Computed values

Within HSE03, O_{Se} (site 6 of 6) in Hf4SSe6Te (P3m1) (1 in 24) (remark: doubtful) is found to have a density of states within about 0.4 eV of the Fermi energy of 0.102 states/eV per atom.
Zn5Ag5Sr2 (Pmmm) was studied in HSE06, where its density of states within about 0.4 eV of the Fermi energy equals 0.384 states/eV per atom.